surface obtained by adsorbing 6.0 HBr per nm² on bare a-InGaZnO4, 1.16 nm^2 surface supercell
functional: r2SCAN+rVV10
remark: a rebuilt layer, which a real surface needn't reach; from a provisional projection; one patch of a glass that a learned potential made
ICOHP before modification, averaged over the intact back bonds between O and lifted surface Zn bound to 3 added Br: -2.58 eV
mean ICOHP per surviving Zn–O back bond on the modified surface (lifted surface Zn bonded to 3 of the added Br atoms): -1.20 eV

initially bare monoclinic HfO2(-111), after adsorbing 6.9 HCl per nm², 1.31 nm² cell
functional: r2SCAN+rVV10
remark: a rebuilt layer, which a real surface needn't reach; from a provisional projection
initial mean ICOHP of intact Hf–O backbonds, surface Hf later bonded to 1 added Cl: -4.27 eV
final-state average ICOHP of the unbroken back bonds to O of surface Hf atoms having 1 added Cl neighbours: -4.49 eV

initially clean, siloxane-terminated α-quartz SiO2(0001) surface after adsorption of 0.7 HF molecules per nm², 1.44 nm^2 surface supercell
functional: r2SCAN+rVV10
remark: a rebuilt layer, which a real surface needn't reach; from a provisional projection
initial mean ICOHP of intact Si–O backbonds, surface Si later bonded to 1 added F: -9.12 eV
final-state average ICOHP of the unbroken back bonds to O of surface Si atoms having 1 added F neighbours: -9.06 eV

reconstructed clean β-Ga2O3(010) surface after replacement of 5.1 O atoms per nm² with 2 Br each, 1.37 nm^2 surface supercell
functional: r2SCAN+rVV10
remark: a rebuilt layer, which a real surface needn't reach; from a provisional projection
initial mean ICOHP of intact Ga–O backbonds, surface Ga later bonded to 1 added Br: -4.91 eV
final-state average ICOHP of the unbroken back bonds to O of surface Ga atoms having 1 added Br neighbours: -5.02 eV

initially bare (110)-oriented rutile TiO2 after a surface uptake of 7.8 × 10¹⁴ HBr/cm², 1.15 nm^2 surface supercell
functional: r2SCAN+rVV10
remark: from a provisional projection; sensitive to the slab's thickness
initial mean ICOHP of intact Ti–O backbonds, surface Ti later bonded to 1 added Br: -4.71 eV
final-state average ICOHP of the unbroken back bonds to O of surface Ti atoms having 1 added Br neighbours: -3.82 eV

initially bare MgO(100), after replacing 2.8 O per nm² by 2 Cl each, 1.41 nm² cell
functional: r2SCAN+rVV10
remark: a rebuilt layer, which a real surface needn't reach; from a provisional projection
initial mean ICOHP of intact Mg–O backbonds, surface Mg later bonded to 1 added Cl: -1.38 eV
final-state average ICOHP of the unbroken back bonds to O of surface Mg atoms having 1 added Cl neighbours: -1.38 eV

α-Al2O3(0001) following HCl adsorption on the bare surface to θ = 2.9 nm⁻², 1.37 nm^2 surface supercell
functional: r2SCAN+rVV10
remark: from a provisional projection
initial mean ICOHP of intact Al–O backbonds, surface Al later bonded to 1 added Cl: -6.94 eV
final-state average ICOHP of the unbroken back bonds to O of surface Al atoms having 1 added Cl neighbours: -5.58 eV

(10-10) surface of wurtzite ZnO with 3.0 HF per nm² adsorbed on the bare surface, 1.34 nm^2 surface supercell
functional: r2SCAN+rVV10
remark: from a provisional projection
initial mean ICOHP of intact Zn–O backbonds, surface Zn later bonded to 1 added F: -2.41 eV
final-state average ICOHP of the unbroken back bonds to O of surface Zn atoms having 1 added F neighbours: -1.86 eV

initially bare bixbyite In2O3(111), after replacing 0.6 O per nm² by S, 1.78 nm² cell
functional: r2SCAN+rVV10
remark: from a provisional projection
initial mean ICOHP of intact In–O backbonds, surface In later bonded to 1 added S: -3.73 eV
final-state average ICOHP of the unbroken back bonds to O of surface In atoms having 1 added S neighbours: -3.74 eV